Calculated properties

Q: What does hybrid DFT (HSE06) give for CaB2C2 (#58)?
A: The theoretical energy band gap is 0.85 eV.

Task: estimate the DFT (r2SCAN) result for BaAuAl6 (P4/mmm).
Answer: intrinsic resistivity at 300 K 16.4 μΩ·cm